Computed values

Within OFR2, a neutral Pt-on-Y antisite in YPt2Zn in P4/mmm (32-atom cell, from the pure elements) (remark: doubtful: it includes the strain energy of another functional's geometry) is found to have an energy of formation of 2.70 eV.
The (11-20) facet of tantalum carbide (Ta3C2) in R-3m (6.2-Å-thick slab) was studied in HSE06 hybrid DFT, where its workfunction equals 3.55 eV.